Computed values

TaNbC$_2$ in P3m1, with the lattice vectors of TaNbN$_2$ by r2SCAN → mean nearest-neighbour (NN) spacing 2.043 Å, average nearest-neighbor distance at the 4-coordinate C site 2.057 Å
InBNAs in P$\bar{6}$m2 by LDA → calculated electronic band gap 0.59 eV
InBSb$_2$ in R3m by PBEsol → calculated electronic band gap 0.00 eV
WMoS$_4$, two-dimensional crystal, uniaxial strain of +1% in the sheet plane, transverse to the shortest primitive vector by GFN1-xTB (tight binding) → ΔE vs. the undeformed cell 0.871 meV per atom, σ$_{2D}$ (uniaxial, tensile positive) 0.907 N/m
Al$_2$PAs in F$\bar{4}$3m by LDA → directional harmonic mean hole mass ⟨1/m$_h$*⟩⁻¹ 0.274 m0
SrCaPt$_3$O$_8$ in R3m, -1.6% uniaxial strain parallel to [11$\bar{2}$0] by HSE06@PBE (remark: doubtful: the k-points may have missed a band edge, or a crossing of bands) → calculated electronic band gap 2.54 eV
RbSrLaMoO6 in F-43m by LDA → volume 15.0 Å³ per atom
gamma-TiAl, -2% uniaxial strain parallel to [100] by PBEsol (remark: without LO-TO splitting) → highest optical phonon frequency at Γ 311 1/cm